Simulation summary

- YMgIn (P-62m): r2SCAN reflectance (450 nm) 54 %, reflectance (550 nm) 61 %, reflectance (633 nm) 60 %, reflectance (650 nm) 62 %
- LiEu2IrO6 (P21/c): r2SCAN unscreened plasma energy of free electrons 0.56 eV, least unscreened plasma energy over polarisations 0.39 eV, sunlight absorbed by an opaque piece 78 %, daylight through a 10 nm film 65 %, mean interband ε2 from 800 to 2500 nm 6.6
- TlGeI3 (Pnma): r2SCAN+rVV10 hole mass (along b) 0.77 m_e, hole mass (along a) 1.0 m_e, hole mass (along c) 1.1 m_e
- La4AgSiN (Cmcm): r2SCAN field gradient Vzz (Ag) 21.5 ×10²¹ V/m², field gradient's asymmetry (Ag) 0.04, field gradient Vzz (Si) -1.33 ×10²¹ V/m², field gradient's asymmetry (Si) 0.21, field gradient Vzz (N) 2.43 ×10²¹ V/m², field gradient's asymmetry (N) 0.02
- SrAu(SeO3)2 (C2/c): r2SCAN shifted to the HSE06 gap calculated onset above band gap 0.04 eV, onset of direct absorption at 10 per μm 2.37 eV, direct absorption at 589 nm 0.00 per μm, efficiency of an ideal solar cell 0.5 μm thick by direct absorption 3.7 %
- ScZrSe3 (P-6c2): r2SCAN energy of formation -1.7 eV per atom
- claudetite (arsenic trioxide) (P21/c): r2SCAN+rVV10 shifted to the HSE06 gap onset of direct absorption at 1 per μm 4.21 eV, calculated onset above band gap 0.24 eV, onset of direct absorption at 10 per μm 4.66 eV, direct absorption at 589 nm 0.00 per μm, efficiency of an ideal solar cell 0.5 μm thick by direct absorption 0.0 %
- AgAlBr2Cl2 (P1): r2SCAN+rVV10 electron mass (at 19° from [111]) 0.40 m_e, electron mass (at 18° from a) 0.41 m_e, electron mass (at 11° from [1−11]) 0.42 m_e
- ScNiPt4Ga2 (P4/mmm): r2SCAN unscreened plasma energy of free electrons 3.82 eV, least unscreened plasma energy over polarisations 3.50 eV, lowest plasmon 13.87 eV, plasmonic quality −ε1/ε2 at 633 nm 0.03, sunlight absorbed by an opaque piece 42 %, daylight through a 10 nm film 22 %
- Hg2(HF2)F4 (C2/m): r2SCAN reflectance (450 nm) 10 %, reflectance (550 nm) 23 %, reflectance (633 nm) 33 %, reflectance (650 nm) 33 %
- TaNb14Rh (Cmmm): r2SCAN electrons per atom (filled shells, Ta 5d) 4.0, band centre from the Fermi level (filled shells, Ta 5d) -1.71 eV, electrons per atom (filled shells, Nb 4d) 4.2, band centre from the Fermi level (filled shells, Nb 4d) -1.73 eV, electrons per atom (filled shells, Rh 4d) 8.1, band centre from the Fermi level (filled shells, Rh 4d) -3.13 eV
- Cs3CuF7 (P4/mbm): r2SCAN states at the Fermi level 0.53 per eV per atom
- Cs2Li2ZrTe4 (C222): r2SCAN+rVV10 shifted to the HSE06 gap refractive index at 589 nm (along a) 2.50, refractive index at 589 nm (along b) 2.47, refractive index at 589 nm (along c) 2.46
- Ca3Cu2Ga4 (C2/m): r2SCAN plasma frequency 3.88 eV, rms Fermi velocity 5.33 ×10⁵ m/s, resistivity times mean free path 19.1 ×10⁻¹⁶ Ω m², lowest plasma frequency 2.82 eV, highest plasma frequency 4.54 eV, resistivity times mean free path along best axis 13.8 ×10⁻¹⁶ Ω m²
- WPt2Si3 (Pmc21): r2SCAN bulk modulus 216 GPa
- SmMo2O7F (P2/c): r2SCAN shifted to the HSE06 gap (remark: 4f levels left out) onset of direct absorption at 1 per μm 4.82 eV, calculated onset above band gap 0.18 eV, onset of direct absorption at 10 per μm 5.07 eV, direct absorption at 589 nm 0.00 per μm, efficiency of an ideal solar cell 0.5 μm thick by direct absorption 0.0 %
- CH2CoO3 (R-3): r2SCAN+U+rVV10 electron density of states mass 10 m_e, effective density of conduction states at 300 K 8.3e+20 per cm³, distance to the next conduction band of its spin 0.01 eV, distance to the conduction bottom of the other spin 0.04 eV, hole density of states mass 22 m_e, effective density of valence states at 300 K 2.6e+21 per cm³
- Sr8Rh3RuO16 (I-4): r2SCAN plasma frequency 1.52 eV, rms Fermi velocity 2.14 ×10⁵ m/s, resistivity times mean free path 53.6 ×10⁻¹⁶ Ω m², lowest plasma frequency 0.08 eV, highest plasma frequency 1.86 eV, resistivity times mean free path along best axis 35.8 ×10⁻¹⁶ Ω m²
- Ag2HgSiSeS3 (Cm): GW (G0W0 from r2SCAN) calculated least direct gap 1.59 eV, quasiparticle weight at valence top 0.76, quasiparticle weight at conduction bottom 0.79, calculated band gap with spin-orbit coupling 1.41 eV, calculated least direct gap with spin-orbit coupling 1.58 eV
- C12H15NO4S (P-1): r2SCAN+rVV10 nearest neighbours (H–N) 1.02 Å, nearest neighbours (C–H) 1.08 Å, nearest neighbours (C–O) 1.21 Å, nearest neighbours (C–C) 1.34 Å, nearest neighbours (O–S) 1.44 Å
- Y3GaAl3 (Imm2): r2SCAN net moment 0.1 μB per atom
- Pd2ZnIn4 (R-3m): r2SCAN (remark: metallic, and in good metals electrons carry most of the heat) bulk over shear modulus 4.35, longitudinal sound speed 3.43 km/s, transverse sound speed 1.44 km/s, mean sound speed 1.63 km/s, Debye temperature 175 K, minimum lattice thermal conductivity 0.46 W/(m K)
- Am2OI3 (C2/m): r2SCAN+rVV10 states at the Fermi level per eV per atom of its element (Am 6d) 0.065, states at the Fermi level per eV per atom of its element (Am 5f) 1.78, states at the Fermi level per eV per atom of its element (O 2p) 0.18, states at the Fermi level per eV per atom of its element (I 5p) 0.12
- CaNiBi2 (P4/nmm): r2SCAN+rVV10 width of hyperbolic range 0.00 eV, mean interband ε2 from 800 to 2500 nm 29